Computed values

r2SCAN+rVV10 run on Ga2MoO6(110) surface (P42/mnm) (remark: on (110), with the saddle 1.31 eV below the gas) finished: barrier to splitting gaseous H2O in the try's functional = 0.00 eV
an optimally tuned hybrid (PBE-based) run on Na2Nb4O11 (Cc) finished: tuned share of exact exchange at short range = 22.7 %, spread of the Wannier function that it's tuned on = 1.14 Å²
r2SCAN+D4 run on Ta2Te3 (C2/m) finished: elongation of the equilibrium shape = 1.19, flatness of the equilibrium shape = 4.51, share of the equilibrium shape on its main form of face = 69 %, mean surface energy of the equilibrium shape = 0.32 J/m², formation energy of a 5 nm particle = -0.321 eV per atom, sphericity of the equilibrium shape = 0.62
r2SCAN+rVV10 run on BiSc6Te5 (C2/m) finished: density = 6.08 g/cm³, energy above competing phases = 63 meV/atom, cohesive energy = 4.58 eV/atom, states at Fermi level = 0.67 per eV per atom